Calculated properties

Q: What does r2SCAN+rVV10+SOC give for a (11-20) slab of rhombohedral MgCdTe2 in #160 (slab thickness = 9.2 Å) (remark: doubtful: it includes the strain energy of another functional's geometry)?
A: The surface energy per unit area is 0.41 J m-2.

Task: estimate the PET-OMat-S (machine-learned potential) result for a (110) slab of tetragonal NbAu4 in #87 (slab thickness = 13.5 Å).
Answer: surface energy per unit area 1.02 J m-2

Task: estimate the GGA-PBEsol result for the (100) surface of LaGaAl3 in I4mm (8.5 Å film).
Answer: surface energy per unit area 1.07 J m-2

Task: estimate the GGA-PBEsol result for a (001) slab of cubic CsBH4 in #216 (slab thickness = 10.8 Å).
Answer: surface energy per unit area 0.09 J m-2

Q: What does HSE give for the (100) surface of Hf2Nb3TiC6 in C2/m (4.8 Å film) (remark: doubtful: it includes the strain energy of another functional's geometry)?
A: The surface energy per unit area is 3.81 J m-2.

Task: estimate the r2SCAN+SOC result for a (10-10) slab of rhombohedral Pt3B2 in #167 (slab thickness = 3.4 Å).
Answer: surface energy per unit area 1.39 J m-2

Task: estimate the GGA-PBEsol result for a (001) slab of orthorhombic Hf2IrPd in #63 (slab thickness = 8.6 Å).
Answer: surface energy per unit area 1.97 J m-2

Task: estimate the HSEsol result for a (11-20) slab of hexagonal Ru2CoCu in #187 (slab thickness = 5.2 Å) (remark: doubtful: it includes the strain energy of another functional's geometry).
Answer: surface energy per unit area 2.20 J m-2

Q: What does GGA-PBEsol give for a (010) slab of orthorhombic LaTaN2O in #26 (slab thickness = 11.3 Å)?
A: The surface energy per unit area is 1.71 J m-2.

Task: estimate the HSE result for a (100) slab of tetragonal Ti5In2Sn in #139 (slab thickness = 4.1 Å) (remark: doubtful: it includes the strain energy of another functional's geometry).
Answer: surface energy per unit area 1.56 J m-2

Q: What does MS-PBEl give for a (11-20) slab of hexagonal Hf2N2Se in #194 (slab thickness = 7.2 Å) (remark: doubtful: it includes the strain energy of another functional's geometry)?
A: The surface energy per unit area is 1.17 J m-2.

Task: estimate the r²SCAN result for a (100) slab of monoclinic Ba2CaB2S6 in #12 (slab thickness = 5.0 Å).
Answer: surface energy per unit area 0.55 J m-2

Task: estimate the r²SCAN result for the (010) surface of BaTeI in Immm (13.0 Å film).
Answer: surface energy per unit area 0.13 J m-2

Task: estimate the r²SCAN result for the (100) surface of RbICl in P-1 (9.1 Å film).
Answer: surface energy per unit area 0.18 J m-2

Task: estimate the GGA-PBEsol result for a (11-20) slab of rhombohedral WSiC2 in #160 (slab thickness = 7.7 Å).
Answer: surface energy per unit area 2.18 J m-2

Task: estimate the N12 result for a (110) slab of cubic RuCuZn2 in #225 (slab thickness = 6.2 Å) (remark: doubtful: it includes the strain energy of another functional's geometry).
Answer: surface energy per unit area 1.70 J m-2

Q: What does HISS give for a (101) slab of tetragonal CaRhAsF in #129 (slab thickness = 10.8 Å) (remark: doubtful: it includes the strain energy of another functional's geometry)?
A: The surface energy per unit area is 0.65 J m-2.

Task: estimate the HSE result for a (10-11) slab of trigonal IrCo in #164 (slab thickness = 8.8 Å) (remark: doubtful: it includes the strain energy of another functional's geometry).
Answer: surface energy per unit area 2.65 J m-2

Task: estimate the r²SCAN result for a (101) slab of tetragonal Nb4GaGe in #124 (slab thickness = 10.0 Å).
Answer: surface energy per unit area 2.22 J m-2

Task: estimate the MACE-MPA-0 (machine-learned potential) result for a (110) slab of cubic MoCr in #221 (slab thickness = 10.5 Å).
Answer: surface energy per unit area 2.69 J m-2

Q: What does MS-PBEl give for a (100) slab of tetragonal AgSO4 in #82 (slab thickness = 5.9 Å) (remark: doubtful: it includes the strain energy of another functional's geometry)?
A: The surface energy per unit area is 0.09 J m-2.

Task: estimate the GGA-PBEsol result for the (001) surface of SrIrO4 in C2/c (5.1 Å film).
Answer: surface energy per unit area 0.67 J m-2

Task: estimate the HSEsol result for a (100) slab of tetragonal GaSb in #119 (slab thickness = 8.2 Å) (remark: doubtful: it includes the strain energy of another functional's geometry).
Answer: surface energy per unit area 0.53 J m-2

Task: estimate the GGA-PBEsol result for a (001) slab of orthorhombic FeB4 in #58 (slab thickness = 6.0 Å).
Answer: surface energy per unit area 2.86 J m-2